Calculated properties

## V2N (P-31m), H migration by the interstitial mechanism, at the highest saddle for diffusion in three dimensions, H next to 4 V and 3 N
DFT (r2SCAN) results
closest H-V contact: 1.65 Å
closest H-N contact: 1.97 Å
distance from H to the nearest ideal V lattice site: 1.61 Å
jump length of H: 2.60 Å

## gaseous MoMeCl⁺, quartet, cation of: chloro(methyl)molybdenum
ωB97X-D3(BJ) results
Mo–C separation: 2.027 Å
Mo–Cl separation: 2.187 Å
C-Mo-Cl bond angle: 112 deg

## bare tungsten(110), reaction Hf(OtBu)4 → Hf(OtBu)3* + OtBu* (Hf(OtBu)4 = tetrakis(tert-butoxo)hafnium) at a full inhibitor layer of acetylacetone (enol) (bound by Hacac → C5H7O2* + ½ H2; 2.7 per nm²), supercell area of 1.48 nm²
rev-vdW-DF2//r²SCAN+rVV10 results
remark: not checked against measurements; from a constrained structure, not a true saddle; the inhibitors move aside, over an unknown barrier
ETS relative to the separated reactants: 4.26 eV
surface reaction barrier starting from the adsorbed state: 4.97 eV
transition-state energy difference between the inhibited and uninhibited surfaces (inhibited − uninhibited, each at its best site): 6.49 eV

## M-phase (P21/c) ZrO2 (110) film with 8 layers of metal ions and vacuum on both sides, 3 H2O adsorbed on each surface per 39 Å² cell
r²SCAN+rVV10 results
remark: not checked against measurements; sensitive to the arrangement of H; the k-mesh can miss a band edge
ionisation energy I (mean of top and bottom faces): 6.25 eV
χ (mean of both faces): 1.94 eV
calculated energy gap (counting any surface states): 4.32 eV

## amorphous-phase TiO2, one H2O molecule, at the migration bottleneck of one glass model, centred 1.88 Å from the nearest atom before gas insertion, tightest contact 1.32 Å from guest H to host O
r²SCAN+rVV10 results
remark: not checked against measurements; a learned potential made the glass; for the intact gas, which may also react with the glass; the gas reacts beyond the saddle; a lower path may be missing
permeation barrier (highest point on the lowest-barrier path through the glass, relative to the free gas): 1.31 eV
ETS − E_min for diffusion (TS: highest point of the easiest path through the glass, min: lowest-energy site): 2.13 eV
ZPE correction to the activation energy of permeation: 0.08 eV

## amorphous InGaZnO4 (cooled at 3 K/ps), In atom (neighbours O at 2.05, 2.14, 2.29 and 2.41 Å; nearest metal Ga at 3.03 Å; 2.38 Å from the defect) with the most spin in its sphere at an O vacancy holding one H (charge 0; as H on metal; the missing O was bonded to 2 In, 1 Ga and 1 Zn; nearest metals In at 1.6 Å, Ga at 2.3 Å, Zn at 2.3 Å, In at 2.4 Å and Ga at 3.4 Å)
HSE06 on r²SCAN geometries results
remark: not checked against measurements; a learned potential made the glass; it may ionize in a larger cell; this method's Ga and In couplings were 30 to 70% too small in two measured radicals; the isotropic part lacks core polarization; this form is never the stable one in HSE06
isotropic hyperfine constant A_iso of ¹¹⁵In: 7454 MHz
principal hyperfine parameter Aii of ¹¹⁵In (smallest in magnitude): 7346 MHz
¹¹⁵In hyperfine interaction along the principal axis of second-strongest coupling: 7352 MHz
principal ¹¹⁵In hyperfine coupling constant of greatest magnitude: 7664 MHz

## polar orthorhombic (Pca21) ZrO2 with Ti on 6.25% of the cation sites, (111) film at +2% biaxial strain, one quasi-random Zr30Ti2O64 cell, uniform polarization reversal through the tetragonal structure
DFT-PBEsol results
remark: the same calculation in r2SCAN+rVV10 missed its lab check; real films switch at far lower fields
intrinsic switching field from the maximum slope of the energy path, forward: 7.7 MV/cm
intrinsic switching field from the maximum slope of the energy path, backward: 8.2 MV/cm

## Al-doped rutile TiO2 with 2 Al replacing Ti and 1 O vacancy per 8 formula units, (001) film, biaxial strain η = +2%, minimum-energy configuration among those sampled, Cm space group, ideal rutile coordinates with a ≤ b, single domain, strain-clamped, at 0 K
DFT (LDA) results
remark: the same calculation in r2SCAN+rVV10 missed its lab check; undoped rutile TiO2 comes out much too soft
large-signal out-of-plane permittivity over ±1 MV/cm: 72.5
polarisation response to a 1 MV/cm field normal to the film, in the less polarisable sense: 6.06 μC/cm²
stored energy density at an out-of-plane field of 1 MV/cm in the stiffer direction: 2.94 J/cm³

## gas-phase dissociative ionization e⁻ + Ru(allyl)2 → Ru(allyl)⁺ + allyl + 2 e⁻
CCSD(T)//ωB97X-D3(BJ) results
remark: not checked against measurements; a large triples correction; a ground state's spin is unsure
reaction threshold energy from thermochemistry at 0 K: 9.98 eV

## gaseous IrCl(PF3)2, name: chlorobis(trifluorophosphine)iridium
ωB97M-V//ωB97X-D3(BJ) results
energy change on structural relaxation of the cation after vertical ionization: -0.46 eV
energy change of the anion on relaxation from the neutral geometry: -0.66 eV

## amorphous-phase Ta2O5, one N2 molecule
transition-state theory on r²SCAN+rVV10 results
remark: not checked against measurements; a learned potential made the glass; uncertain by an order of magnitude or more; a real film may be far more permeable; in some cells a lower path may be missing, or what the saddle joins is unconfirmed, or the top is approximate, as no saddle converged
log₁₀[P/(mol m⁻¹ s⁻¹ Pa⁻¹)] for the dilute gas at 25 °C, 5-cell median: -60.2
log₁₀[P/(mol m⁻¹ s⁻¹ Pa⁻¹)] for the dilute gas at 200 °C, 5-cell median: -43.7
log₁₀[P/(mol m⁻¹ s⁻¹ Pa⁻¹)] for the dilute gas at 400 °C, 5-cell median: -35.3

## gaseous Se(NH2)2, name: diamidoselenium
CCSD(T)//ωB97X-D3(BJ) results
remark: not checked against measurements
first vertical ionization energy: 8.94 eV
adiabatic ionisation potential (AIP): 8.10 eV

## bare Co(0001), reaction Ru(tmm)(CO)3 → C7H5O3Ru* + H* (by C-H scission; Ru(tmm)(CO)3 = tricarbonyl(trimethylenemethane)ruthenium) at a full inhibitor layer of aniline (bound by aniline → C6H6N* + ½ H2; 2.0 per nm²), 1.47 nm² cell
optB88-vdW//r²SCAN+rVV10 results
remark: not checked against measurements; the inhibitors move aside, over an unknown barrier; the top may be a constrained point on the way into the layer
ETS relative to the separated reactants: 0.07 eV
transition-state energy difference between the inhibited and uninhibited surfaces (inhibited − uninhibited, each at its best site): 2.04 eV

## CH2C(CH2)O adsorbed on Pt(111)
rev-vdW-DF2 results
shortest interfacial C–Pt bond, adsorbate C to surface Pt: 2.11 Å
shortest interfacial O–Pt bond, adsorbate O to surface Pt: 2.12 Å
maximum C–H bond distance in the adsorbate: 1.10 Å
maximum C-C bond length within the adsorbate: 1.47 Å
r(C–O) within the adsorbate: 1.30 Å

## InAs (F-43m), Tl on In's site at the intrinsic stacking fault on (111), charge 0, relative to its site in the bulk
HSE06 on r²SCAN geometries (VASP) results
remark: not checked against measurements
E_site at d = 0.4 Å from the fault center (cation-face side, hexagonal layer): 0.008 eV
segregation energy E_seg (negative if favourable) in locally hexagonal stacking, 3.1 Å from the fault centre on the anion-face side: 0.000 eV

## unsupported 2-cation-layer slab model of the (100) surface of cubic fluorite CeO2 (Fm-3m), adsorbate-free
r²SCAN+rVV10 results
remark: not checked against measurements; it may have no barrier to the lower form; only metastable
layer-averaged cation Bader charge (cation layer 1, numbered from the side with the higher vacuum level): 2.31 e
layer-averaged cation Bader charge (cation layer 2, numbered from the side with the higher vacuum level): 2.30 e